DFT results

1. L10 CrPt: DFT-LDA volume 13.0 Å³/atom
2. PtSO4 [I-4]: r2SCAN meta-GGA a-axis lattice constant 6.001 Å, lattice constant c 4.067 Å, ρ_calc 6.601 g/cc, average nearest-neighbor distance 1.573 Å
3. trigonal Zr2TiHfN4 [P3m1, trigonal]: DFT (PBEsol) density of states within about 0.2 eV of the Fermi energy 0.284 states/eV per atom, arithmetic mean of the Voigt and Reuss shear moduli 155.7 GPa, VRH-averaged elastic modulus E 391.8 GPa, elastic tensor component C11 516.1 GPa, elastic tensor component C12 148.8 GPa, elastic tensor component C13 132.4 GPa
4. WC-type HfS [P-6m2, hexagonal], under biaxial strain of +1.2% in the (11-20) plane: DFT-LDA calculated VBM–CBM gap 0.00 eV
5. tetragonal CaAgSi3 [I4mm, tetragonal]: r²SCAN+SOC volume 18.7 Å³/atom
6. tetragonal NbZrAg [I4mm, tetragonal]: r2SCAN meta-GGA ab-plane ρ × λ 11.23 10⁻¹⁶ Ω m², ρ × λ parallel to the c axis 13.10 10⁻¹⁶ Ω m²
7. cubic Ra2YAsO6 [Fm-3m, cubic]: r2SCAN meta-GGA (remark: doubtful) electron band mass 0.54 m_0
8. orthorhombic CN2OS2 [P212121, orthorhombic], under 4 GPa: LAK calculated minimum direct energy gap 2.465 eV
9. CuBiZrS4 [Imma], at 0.5 GPa: SevenNet-0 (machine-learned potential) lowest zone-center optical phonon frequency (negative if imaginary) 32.95 cm^-1
10. monoclinic Hf3S4Te2 [C2/m, monoclinic], under biaxial strain of +1% in the (100) plane: r²SCAN+D3(BJ) lowest zone-center optical phonon frequency (negative if imaginary) 43.16 cm^-1
11. orthorhombic Mg3NbN3 [Cmcm, orthorhombic]: r2SCAN meta-GGA formation energy per atom -0.92 eV/atom
12. tetragonal BaAg2SiSe4 [I-42m, tetragonal], under biaxial strain of +1.5% in the (001) plane: MS-B86bl calculated minimum direct energy gap 1.396 eV
13. rhombohedral Ga2Al2P3Sb [R3m, rhombohedral]: GFN1-xTB (tight binding) volume 23.0 Å³/atom
14. orthorhombic Lu3GaInN5 [Imm2, orthorhombic]: r2SCAN meta-GGA electron band mass 0.15 m_0
15. Hg4S3Se [Cm]: PET-OMat-S (machine-learned potential) volume 27.9 Å³/atom
16. cubic CaZnGa4O8 [F-43m, cubic]: DFT (PBEsol) B0 168 GPa
17. cubic Rb2LiIrO6 [Fm-3m, cubic]: MS0 volume 14.0 Å³/atom
18. monoclinic Rh3AgGa2 [P2/m, monoclinic]: DFT (PBEsol) (remark: doubtful: it relaxed to a cell whose proportions differ from the given one's by over 8%) formation energy per atom -0.40 eV/atom
19. tetragonal BaZn2GeAl [I4mm, tetragonal]: DFT (PBEsol) bulk resistivity at room temperature 26.3 μΩ-cm
20. BaBiSbO6 [P312]: MN12-L electron band mass 0.45 m_0
21. rhombohedral GaS [R-3m, rhombohedral], [11-20], [0001] shear strain component = +2.25%: HSE06+D3 average nearest-neighbor distance 2.329 Å, minimum distance from S to its nearest neighbors 2.329 Å, d_max from S to its first coordination shell 2.330 Å
22. orthorhombic HfTi2AlC4 [Pmmm, orthorhombic]: DFT (PBEsol) (remark: doubtful: two programs disagree under PBEsol; without LO-TO splitting) highest-frequency Γ mode without LO–TO splitting 663 cm^-1
23. SrMg4AsP7 [P1]: DFT (PBEsol) electron band mass 0.36 m_0
24. tetragonal NaCuAl2Se4 [I-4, tetragonal]: DFT (PBEsol) ε(0) 8.7
25. MnCo2Al [Fm-3m], +1.6% biaxial strain in the (001) plane: HSE06 hybrid DFT density of states within about 0.2 eV of the Fermi energy 0.377 states/eV per atom, spin polarisation near the Fermi level -30.90 %, maximum site-projected spin moment 4.000 μ_B
26. MgZnSe2 [R3m]: SevenNet-l3i5 (machine-learned potential) arithmetic mean of the Voigt and Reuss shear moduli 16.58 GPa, VRH-averaged elastic modulus E 44.54 GPa, elastic tensor component C11 73.78 GPa, elastic tensor component C12 35.11 GPa, elastic tensor component C13 31.62 GPa, elastic tensor component C33 81.89 GPa
27. tetragonal Sc2RuPt [P4/mmm, tetragonal], under biaxial strain of +3% in the (100) plane: PET-OMAD-S (machine-learned potential) energy relative to the unstrained structure 21.40 meV per atom, direction-averaged in-plane stress σip (positive for tension) 6.666 GPa
28. monoclinic Nb2H [C2/m, monoclinic]: DFT (PBEsol) polycrystalline Poisson's ratio ν (Hill average) 0.381, polycrystalline longitudinal sound velocity 5.638 km s⁻¹, shear sound speed (polycrystalline) 2.472 km s⁻¹, θD from the mean sound velocity 358.1 K
29. FeGa2Al6 [P-62m]: DFT-LDA magnetic moment per atom 0.04 μ_B/atom
30. tetragonal PtIr2Cu [P4/mmm, tetragonal]: HSE06 hybrid DFT elastic tensor component C44 163.5 GPa, polycrystalline Poisson's ratio ν (Hill average) 0.314, polycrystalline longitudinal sound velocity 4.710 km s⁻¹, shear sound speed (polycrystalline) 2.455 km s⁻¹, θD from the mean sound velocity 341.1 K
31. tetragonal AgCd2TlSe4 [I-42m, tetragonal]: r2SCAN meta-GGA formation energy per atom -0.50 eV/atom
32. rock-salt MgSe [Fm-3m], at 3 GPa: HSE06 hybrid DFT calculated minimum direct energy gap 3.870 eV [observed: MgSe (zincblende, F-43m) at ambient pressure: band gap = 4.0 eV]